DFT results

| compound | space group | case | method | remark | result |
|---|---|---|---|---|---|
| otherwise Cl-covered Si(001) with a (2×1) reconstruction | - | reaction Si2H6(g) → Si2H5* + H* (dissociative adsorption) at the two atoms of one dimer (bare Si and bare Si), 2.36 nm² cell | HSE06-D3(BJ)//r2SCAN+rVV10 | not checked against measurements | E_ads of the unreacted molecule (negative = bound) -0.86 eV; reaction energy from separated reactants to product -2.59 eV |
| restructured surface of fluorine-containing amorphous SiO2 following exchange of 4.1 oxygen atoms per nm² for 2 F apiece | - | reaction O(surface) + F2(g) → 2 F(surface) + 1/2 O2(g), 1.45 nm² cell | RPBE//r2SCAN+rVV10 | not checked against measurements; a rebuilt layer, which a real surface needn't reach; one patch of a glass that a learned potential made | integral reaction energy at this coverage, averaged from zero coverage -3.89 eV |
| the reaction Rh(acac)(CO)2(g) + 19/4 O2(g) → Rh(s) + 3 CO2(g) + 4 CO(g) + 7/2 H2O(g) | - | acac: acetylacetonate | r2SCAN+rVV10//rev-vdW-DF2 | this method missed its lab check, putting depositions too far uphill | electronic contribution to the reaction energy -15.32 eV; ΔrG at 200 °C, pi = 1 bar for every gas -18.73 eV; ΔrG at 300 °C, pi = 1 bar for every gas -19.41 eV; ΔrG at 400 °C, pi = 1 bar for every gas -20.08 eV |
| 5-layer stack of WSe2 in AbA BcB CaC AbA BaB stacking | - | sites lettered from the bottom, anions in capitals | HSE06 on r2SCAN+rVV10 geometries | not checked against measurements | ΔV (electrostatic potential averaged over atomic sites, layer 2 − layer 1, counted from the bottom) -37.2 mV; ΔV (electrostatic potential averaged over atomic sites, layer 3 − layer 2, counted from the bottom) -45.8 mV; ΔV (electrostatic potential averaged over atomic sites, layer 4 − layer 3, counted from the bottom) -45.7 mV; ΔV (electrostatic potential averaged over atomic sites, layer 5 − layer 4, counted from the bottom) -8.2 mV |
| gas-phase dissociative electron attachment e⁻ + Ti(NEtMe)4 → Ti(NEtMe)3⁻ + NEtMe | - | - | r2SCAN-D4//ωB97X-D3(BJ) | not checked against measurements | 0 K thermochemical limit for the reaction 3.15 eV |
| TiO2 in the rutile structure with Y on 2 of the Ti sites and H on 2 of the interstitial sites in 8 formula units | - | lowest arrangement found, stress-free, space group Ima2 | DFT-PBEsol | not checked against measurements | lowest zone-centre optical mode frequency (26-atom cell, LO–TO splitting neglected) 51 cm⁻¹; highest Γ-point optical phonon frequency (26-atom cell, without LO-TO splitting) 3493 cm⁻¹ |
| porous OSG (SiCOH) with CH3/Si = 2/3 (Si27C18O45H54 cell) | - | one Ar atom, at one cell's lowest site, centred 2.95 Å from the nearest atom of the undisturbed glass, closest contact Ar to H 2.99 Å | PBE0-D3(BJ) on r2SCAN+rVV10 geometries | not checked against measurements; the glass is a bond-switching model | dissolution energy (referenced to the free gas, negative if favorable) -0.17 eV |
| reaction of adsorbed HI with adsorbed Cl to give adsorbed HCl and adsorbed I on Mo(110) pre-covered with 8.9 Cl atoms per nm² | - | 1.12 nm² cell | rev-vdW-DF2 | - | length of the breaking I-H bond in the transition state 1.99 Å; H-Cl bond length in the transition state (forming bond) 1.49 Å; TS imaginary mode frequency with a frozen slab (absolute value) 78 cm⁻¹; Q_ads^TS (Bader, net) -0.58 e; zero-point energy correction to the forward activation energy -0.03 eV |
| InGaZnO4 | P2/m | Al on Zn's site next to a vacancy of Zn, Ga and Zn ordered in rows, charge 0, spin 1/2, about C1 symmetry, nucleus: O with 2 Ga at 1.87 to 2.17 Å and 2 Zn at 2.04 Å, 2.49 Å from the atom with the most spin | DFT-HSE06 | this charge is never the stable one | local p-channel spin population (PAW-sphere projection) 0.087 electrons |
| beta-WB | Cmcm | (110) top surface, current along [001], single crystal with fully diffuse surfaces | r2SCAN + a Boltzmann size-effect model | not checked against measurements; its bulk resistivity comes from a calculation that missed its lab check | resistivity of a 5 nm wide square wire at 295 K 22.5 uOhm cm; resistivity of a 10 nm wide square wire at 295 K 16.7 uOhm cm; resistivity of a 20 nm wide square wire at 295 K 13.6 uOhm cm |
| TaAl3 | I4/mmm | V_Ta center, D022 structure | LAK + defect scattering theory | not checked against measurements; only the initial slope, as a whole at.% may add far less; spin-orbit coupling would change it | orientationally averaged specific residual resistivity (dilute limit) 85.9 μΩ cm per at.% |
| vacuum-separated HfO2 (111) slab containing 5 cation planes and constructed from the non-centrosymmetric orthorhombic structure (space group Pca2_1) | - | polar axis c, with 3 H2O taken up on each face per 45 Å² cell | one-shot HSE06 on r2SCAN+rVV10 orbitals and geometries | not checked against measurements; sensitive to the arrangement of H | ionisation energy minus that of the adsorbate-free film (taken from the bulk valence band edge, mean of both sides) -0.83 eV |
| sapphire (Al2O3) | - | Br_O center, net spin 0 μB at charge +1 and 1 μB at charge 0 | DD-r2SCAN | one charge is never the lowest (negative U) | (0/+) charge transition level above the VBM 9.10 eV; (0/+) charge transition level below the CBM 1.05 eV |
| one Al atom on free-standing monolayer h-BN with a Stone-Wales defect | - | at its deepest site | r2SCAN+rVV10 | the atom heals the defect | signed height from the midplane of the layer, positive above 2.71 Å; electrons lost by Al according to Bader charge analysis 0.11 e; Hirshfeld-partitioned spin magnetization on Al 0.75 Bohr magnetons; total magnetic moment 1 Bohr magnetons; r_min(Al–N) 2.68 Å; r_min(Al–B) 3.02 Å |
| beta-Ga2O3 | C2/m | vacancy of Ga, charge +1, spin 1, on the Ga site with 4 O at a mean 1.84 Å, about C1 symmetry, nucleus: Ga with 6 O at 1.91 to 2.08 Å, 1.99 Å from the atom with the most spin | DFT-HSE06 | a lower, rearranged state exists; the state is in doubt | ⁶⁹Ga quadrupolar coupling constant CQ 11.8 MHz; ηQ 0.04; spin-up minus spin-down electron count in the atom's Voronoi cell -0.007 electrons; net s-electron spin within the atom's projector augmented-wave sphere -0.005 electrons; local p-channel spin population (PAW-sphere projection) -0.007 electrons; integrated d spin density inside the atomic PAW sphere 0.001 electrons |
| antipolar orthorhombic Pbca Hf0.5Zr0.5O2 | - | clamped to the polar phase's (111) plane at +2% biaxial strain, in its own lowest orientation, one quasi-random Hf16Zr16O64 cell | HSE06 on r2SCAN+rVV10 geometries | not checked against measurements | energy above the polar Pca2_1 film 1.1 meV per formula unit |
| OH-terminated amorphous TiO2 (4.1 OH nm⁻²) | - | reaction Ti(NMe2)4 → Ti(NMe2)3* + NMe2* (Ti(NMe2)4 = tetrakis(dimethylamido)titanium), 1.46 nm² cell | r2SCAN+rVV10 | this method missed its lab check on barriers; a higher saddle may lie on the way; one patch of a glass that a learned potential made | activation barrier from the adsorbed state 0.21 eV; transition-state energy relative to the separated reactants -1.75 eV |
| uncovered (111) face of CoSi2 with a terminal silicon–cobalt–silicon trilayer | - | C atom (bonded to H and 2 C, and to Si and Co of the surface) of intact adsorbed MgCp2, coverage 0.91 per nm² | r2SCAN ΔSCF on r2SCAN+rVV10 geometries | its lab check passed, but had no case like this; partly dissociated, with a bond stretched by over 18% | C 1s core-level binding energy (CLBE, Fermi-level reference, aligned to one measured peak) 284.54 eV |
| [VO(H3SiO4)(OH)(H2O)3]⁺ in aqueous solution | - | distorted octahedral, singlet, ligand bound by 1 O, protonated at O ×3; ligand, in any protonation state: silicate | ωB97M-V/SMD//B3LYP-D4 with no outer waters | - | q_IAO(V) 1.50 e; partial charge of the coordinated H3SiO4 group in the intrinsic atomic orbital basis -0.34 e; mean q_IAO per H₂O ligand 0.16 e; net IAO charge on coordinated hydroxide -0.27 e; oxo oxygen partial charge from intrinsic atomic orbital analysis -0.37 e; maximum hydrogen IAO charge 0.450 e |
| the gas-phase dissociation Ni(OH)(Me-amd) → Ni(OH) + Me-amd | - | Me-amd: N,N'-dimethylacetamidinato | ωB97M-V//ωB97X-D3(BJ) | not checked against measurements | ΔE_diss(0 K) 3.63 eV |
| interstitial Cu atom in fluorinated silicate glass (SiOF) containing 7% F | - | charge +1, mean over cells | DFT-r2SCAN | not checked against measurements; the glass is a bond-switching model | energy barrier to migrate 10 Å from the most stable site 0.63 eV |
| the gas-phase dissociative electron attachment e⁻ + Al(EtCp)Me2 → AlMe2⁻ + EtCp | - | - | r2SCAN-D4//ωB97X-D3(BJ) | not checked against measurements | 0 K thermochemical limit for the reaction 2.45 eV |
| electron-impact ion-pair formation from gas-phase NiHCl giving NiCl⁺ and H⁻ | - | - | ωB97M-V//ωB97X-D3(BJ) | not checked against measurements | 0 K thermochemical limit for the reaction 10.80 eV |
| 6-atom Au cluster on the bare TiN(100) surface | - | lowest form found, unreacted with the surface | r2SCAN+rVV10 | this method missed its lab check; a larger cell may hold a lower, longer shape; the program warned about an electronic state | energy gain per atom on clustering of isolated adatoms (positive if clustering is favourable) 0.26 eV; dissociation energy for loss of one atom as an isolated adatom 0.20 eV |
| a-Si3N4 with 4.3 NH2/nm² and 4.3 NH/nm² | - | reaction [C2H3O2]* + WCl5 → Cl* + [C2H3O2]WCl4 at a full inhibitor layer of acetic acid (bound by AcOH + NH2* → C2H3O2* + NH3; 4.3 per nm²), 1.16 nm² cell | r2SCAN+rVV10 | one patch of a glass that a learned potential made; the slab has a lower form | reacting W-O distance at the transition state 3.89 Å; reacting Cl-Si distance at the transition state 3.75 Å; reacting W-Cl distance at the transition state 2.24 Å; reacting O-Si distance at the transition state 2.16 Å |
| Cu | Fm-3m | Sb on Cu's site at the 1/2⟨110⟩ 60° dislocation, Burgers vector 1/2⟨110⟩, line along ⟨110⟩, glide plane (111), one defect per 7.6 Å of line | r2SCAN on PBEsol geometries | this method missed its lab check | dislocation binding energy Eb (Eb > 0 means attraction) 0.47 eV |
| layered hexagonal AlN doped with 8.33 cat% Nd, held flat | - | stress-free, one quasi-random Al44Nd4N48 cell | DFT-r2SCAN | not checked against measurements | a lattice parameter 3.362 Å; lattice parameter c 4.317 Å |
| otherwise hydrogen-covered germanium (110) surface | - | reaction SiH2Cl* → SiH* + HCl(g) (elimination from an adsorbed fragment; the group's Cl leaves with one of its own H atoms) at two bonded surface atoms (Ge-SiH2Cl and Ge-H), 1.36 nm² cell | RPBE//r2SCAN+rVV10 | not checked against measurements | activation energy 2.29 eV; reverse activation energy from the adsorbed products 0.19 eV; ΔE‡_overall, largest rise from any state to a subsequent one, desorption step included 2.29 eV |
| amorphous In-Ga-Zn oxide (In:Ga:Zn = 1:2:1) | - | In atom (neighbours O at 2.08, 2.09, 2.16, 2.18 and 2.25 Å; nearest metal Ga at 3.18 Å; 4.52 Å from the defect) at an O vacancy (charge +1; the missing O was bonded to 1 In, 2 Ga and 1 Zn; nearest metals Ga at 1.8 Å, In at 1.9 Å, Ga at 2.5 Å, Zn at 2.6 Å and Ga at 3.8 Å) | HSE06 on r2SCAN geometries | not checked against measurements; a learned potential made the glass; this method's Ga and In couplings were 30 to 70% too small in two measured radicals; the isotropic part lacks core polarization; this form is never the stable one in HSE06 | ¹¹⁵In Fermi contact hyperfine coupling 87.0 MHz; smallest-magnitude principal value of the ¹¹⁵In hyperfine tensor 85.0 MHz; principal value of A(¹¹⁵In) with the second-largest magnitude 85.0 MHz; ¹¹⁵In hyperfine coupling tensor principal component (largest in magnitude) 90.0 MHz |
| the (213) twin boundary in θ-CuAl2 | - | - | LAK + Landauer transport | the same calculation in r2SCAN missed its lab check on pure metals' clean boundaries; may include another fault beside the boundary | specific resistance 0.681 fΩ m²; mean reflection coefficient for electrons 39.9 %; G/A (Landauer) 0.5852 ×10¹⁵ S/m² |
| single W atom adsorbed on a pseudomorphic Ta single layer on W(110) | - | - | DFT-PBEsol | the same calculation in r2SCAN+rVV10 missed its lab check on metal adatoms; the added element's arrangement is assumed | Ead, free-atom reference (negative for exothermic adsorption) -6.634 eV |
| adsorbate-free Ru(0001) | - | C atom (bonded to H, N and 2 C; C-N 1.48 Å, C-C 1.52 to 1.53 Å) of intact adsorbed SiH3(NiPr2), coverage 0.99 per nm² | RPBE ΔSCF on r2SCAN+rVV10 geometries | not checked against measurements; at best metastable, as a reacted form is lower | core-level C 1s binding-energy shift (relative to C bonded to H, N and 2 C in gaseous SiH3(NiPr2), after adding the adsorbate-free surface's work function) -1.08 eV |